Calculated properties

| formula | case | functional | remark | log10 kf(200 °C) in s⁻¹ | log10 kf(300 °C) in s⁻¹ | log10 kf(400 °C) in s⁻¹ | log10 of the reverse rate constant in s⁻¹ at 300 °C, per site at unit coverages | log10 of the reactive sticking coefficient at 300 °C |
|---|---|---|---|---|---|---|---|---|
| Al–Cl bond scission in Al(Me-amd)Cl₂* yielding Al(Me-amd)Cl* + Cl* on the Al/Ir termination of IrAl(110) | Me-amd: N,N'-dimethylacetamidinate | harmonic transition-state theory on rev-vdW-DF2 | this method missed its lab check on barriers | 10.1 | 10.7 | 11.1 | 11.0 | 0.0 |